Formula	Space group	Theory	Mean electron effective mass [electron masses]
ScAsO3	R3m	SCAN	1.04